Simulation summary

Calculations on low-k organosilicate cluster model Si(CH3)2O(SiH2O) (ring), Si-O bond of Si(CH3)2-O, aqueous cleavage by HF (3 additional explicit water molecules, 1 M etchant, associative mechanism) with DLPNO-CCSD(T)/CBS//B3LYP-D4 plus ωB97M-V/SMD solvation (remark: this method missed its lab check) yield a Gibbs energy of the reactant complex relative to the separated reactants (25 °C) of 27.0 kJ/mol and a Gibbs energy of the product complex relative to the separated reactants (25 °C) of -93.9 kJ/mol.